{"compound": "low-density non-crystalline InGaZnO₄ (mass density 5.53 g/cm³)", "system": "O atom (bonded to 3 In and 1 Ga; 3.03 Å from the defect) at an O vacancy (charge 0; the missing O was bonded to 4 In; nearest metals In at 2.0 Å, In at 2.1 Å, In at 2.5 Å, In at 2.5 Å and Ga at 3.5 Å)", "method": "LAK on r²SCAN geometries", "remark": "such values missed their lab check; a learned potential made the glass", "¹⁷O C_Q [MHz]": -2.34}